DFT (PBEsol) gives HfZr2N3 (Cmmm) a density of states within about 0.4 eV of the Fermi energy of 0.311 states/eV per atom and an energy per atom referenced to the Cmcm atomic arrangement of 1.790 meV atom⁻¹.

RPBE predicts that Hf2VRh (P4/mmm) (P4/mmm site ordering, fraction of unlike pairs = 33%) has a density of states within about 0.4 eV of the Fermi energy of 1.054 states/eV per atom.

DFT (PBEsol) gives YBi2 (Cmce) ([001]–[100] shear strain: +1.8%) a density of states within about 0.4 eV of the Fermi energy of 0.427 states/eV per atom, a strain energy per atom of 0.287 meV atom⁻¹ and a shear stress of 0.102 GPa.

WC gives Ta2WCo9 (R3m) a density of states within about 0.4 eV of the Fermi energy of 0.950 states/eV per atom.

DFT (PBEsol) predicts that Cd6SSe3Te2 (C2/m) has a density of states within about 0.4 eV of the Fermi energy of 0.269 states/eV per atom.

AM05 predicts that Ga6N5As (P3m1) has a density of states within about 0.4 eV of the Fermi energy of 0.116 states/eV per atom.

LDA+U gives V2WTiO8 (Pm) (lattice parameters set to Hf2WTiO8 values) a density of states within about 0.4 eV of the Fermi energy of 0.176 states/eV per atom, a spin polarization around the Fermi energy of 56.09 % and a largest on-site spin moment of 1.810 Bohr magnetons.

DFT (PBE) gives L10 MnIr a density of states within about 0.4 eV of the Fermi energy of 1.047 states/eV per atom and a largest on-site spin moment of 2.377 Bohr magnetons.

LAK gives cubic PdSe2 a density of states within about 0.4 eV of the Fermi energy of 0.550 states/eV per atom.

r2SCAN+D4 gives orthorhombic Ba2LaCu3O7 (remark: doubtful) a density of states within about 0.4 eV of the Fermi energy of 0.292 states/eV per atom.

In the lab, unstrained MnB2 (P6/mmm) shows an ordered moment of 2.6 μB (for Mn, 77 K). DFT (PBE) predicts that MnB2 (P6/mmm) (+0.8% biaxial strain parallel to (0001)) has a density of states within about 0.4 eV of the Fermi energy of 0.250 states/eV per atom and a largest on-site spin moment of 2.251 Bohr magnetons.

DFT (PBE) predicts that Ag2Tl2AsCl (Pmn2_1) has a density of states within about 0.4 eV of the Fermi energy of 0.131 states/eV per atom.